Simulation summary

[r2SCAN ΔSCF on r2SCAN+rVV10 geometries] α-cristobalite SiO2(101) with 4.9 single silanols per nm², C atom (in C8H21HfO4; bonded to 2 H, O and C; C-O 1.45 Å, C-C 1.51 Å) of reacted Hf(OEt)4 (turned into C8H21HfO4 (with H from the slab, on O)), coverage 0.61 per nm² (remark: its lab check passed, but had no case like this; other products may be lower): core-level C 1s binding energy (from the vacuum level of the adsorbate-free surface, calibrated to one measured line) = 292.14 eV